Simulation summary

Task: estimate the HSE06 on r2SCAN geometries result for an O atom (bonded to 3 In and 1 Ga at 1.88 to 2.34 Å) in non-crystalline In-Ga oxide of metal composition In:Ga = 2:1 (defect-free, melt-quenched sample 4) (remark: such values missed their lab check; a learned potential made the glass).
Answer: quadrupole coupling C_Q of ¹⁷O -2.68 MHz

Task: estimate the HSE06 on r2SCAN geometries result for an O atom (bonded to 3 Ga; 2.65 Å from the defect) at an O vacancy (charge 0; the missing O was bonded to 3 Ga; nearest metals Ga at 1.5 Å, Ga at 1.6 Å, Ga at 2.3 Å, In at 3.5 Å and Ga at 3.7 Å) in amorphous In-Ga oxide (In:Ga = 1:5) (remark: such values missed their lab check; a learned potential made the glass).
Answer: quadrupole coupling C_Q of ¹⁷O 4.49 MHz

Q: What does LAK on r2SCAN geometries give for an O atom (bonded to 1 In and 2 Zn; to 1 In and 3 Zn without the defect; 3.54 Å from the defect) at an O vacancy holding one H (charge +1; as H on metal; the missing O was bonded to 2 In and 1 Zn; nearest metals Zn at 1.8 Å, In at 2.1 Å, In at 2.6 Å, In at 3.7 Å and Zn at 3.8 Å) in non-crystalline In-Zn oxide of metal composition In:Zn = 2:1 (remark: such values missed their lab check; a learned potential made the glass; includes a lasting rearrangement of the glass)?
A: The quadrupole coupling C_Q of ¹⁷O is 2.00 MHz.

Task: estimate the r²SCAN result for an O atom (bonded to 1 In and 2 Ga; 3.64 Å from the defect) at interstitial H (charge -1; as a hydroxyl; nearest metals Ga at 2.3 Å, Zn at 2.6 Å, Ga at 2.6 Å, In at 2.8 Å and Zn at 2.9 Å) in amorphous In-Ga-Zn-O (In:Ga:Zn = 1:4:1) (remark: such values missed their lab check; a learned potential made the glass; metals trap two of the electrons, and in HSE06 such forms are almost never as stable as charge +1; includes a lasting rearrangement of the glass).
Answer: quadrupole coupling C_Q of ¹⁷O 4.46 MHz and field-gradient asymmetry η 0.36

Task: estimate the r²SCAN result for an O atom (neighbours Ga at 1.88 Å (which has 4 O), Ga at 1.93 Å (4 O), In at 2.15 Å (5 O); 2.35 Å from the defect) at interstitial H (charge -1; as H on metal; nearest metals Ga at 1.6 Å, Ga at 1.8 Å, Ga at 2.9 Å, Ga at 3.1 Å and In at 3.2 Å) in non-crystalline In-Ga oxide of metal composition In:Ga = 1:2 (remark: such values missed their lab check; a learned potential made the glass; usually not the lowest form at this charge; includes a lasting rearrangement of the glass).
Answer: quadrupole coupling C_Q of ¹⁷O 4.04 MHz and field-gradient asymmetry η 0.46

Q: What does LAK on r2SCAN geometries give for an O atom (bonded to 3 Ga; 3.04 Å from the defect) at interstitial H (charge -1; as H on metal; nearest metals Zn at 1.7 Å, Ga at 1.7 Å, Ga at 2.6 Å, Ga at 2.6 Å and Ga at 3.3 Å) in non-crystalline Ga-Zn oxide of metal composition Ga:Zn = 5:1 (remark: such values missed their lab check; a learned potential made the glass; usually not the lowest form at this charge)?
A: The quadrupole coupling C_Q of ¹⁷O is 5.81 MHz.